Within HSE, SrSn2Bi (P4/mmm) is found to have a N(E) within ~0.2 eV of E_F of 0.519 states/eV per atom, a VRH shear modulus G of 17.57 GPa, a Young's modulus (Voigt–Reuss–Hill average) of 46.39 GPa, an elastic constant C11 of 59.81 GPa, an elastic constant C12 of 35.84 GPa and an elastic constant C13 of 33.95 GPa. SnAgNaMgS4 (I-4, #82) was studied in vdW-DF3-opt2, where its m_e* equals 0.21 m_0. Within r²SCAN, SnCa3Sr3S8 (R-3m, #166) (under uniaxial strain of +1.5% in the [11-20] direction) (remark: without LO-TO splitting) is found to have a highest optical phonon frequency at Γ of 272 cm⁻¹. BiSbSe2Te (P21/m, #11) (at 3 GPa) was studied in HSE06+D3(BJ), where its softest optical mode frequency at q = 0 (negative if unstable) equals 43.48 cm⁻¹.